Calculated properties

PBE0-D3(BJ) run on gas-phase reaction AsCl2(NEtMe) → AsCl2 + NEtMe finished: r(As-N), leaving ligand, reactant geometry = 1.804 Å, total Mayer-Wiberg bond order to the leaving ligand = 1.00, relaxed force constant of the cleaved bond, before cleavage = 324 N/m, QTAIM charge of the leaving ligand in the reactant = -0.40 e, electronic bond dissociation energy without fragment relaxation = 265 kJ mol⁻¹